Simulation summary

| Formula | Case | Functional | Remark | Classical barrier to electron trapping by the defect in charge state +5, from configuration-coordinate curves [eV] | Marcus electron-capture barrier, q = +5 [eV] |
|---|---|---|---|---|---|
| monoclinic hafnium dioxide | P_O defect, on the O site with 4 Hf neighbours at a mean 2.20 Å, net spin 0 μB at charge +5 and 1 μB at charge +4, in a metastable form at charge +5 | HSE06 | it has rearranged away from the named sites; one charge is never the lowest (negative U); an unsure charge correction; the carrier moves to other atoms on the way, and a lower barrier may exist; one vibration describes it poorly; such barriers missed their lab check, and real ones can be far lower | 0.93 | 0.18 |